compound	space group	case	functional	result
CrV3P4	Pm	+2% biaxial strain in the (001) plane	HSE06	computed electronic band gap 0.00 eV
tetragonal Rb2MoBr5I	I4mm, tetragonal	-	r2SCAN	net magnetization 0.22 μB per atom
Na2Li2CaBi2	R-3m	-	HSE06	volume per atom 26.5 Å^3/atom
orthorhombic Pb2STe	Pmc21, orthorhombic	-	SevenNet-l3i5 (machine-learned potential)	volume per atom 34.0 Å^3/atom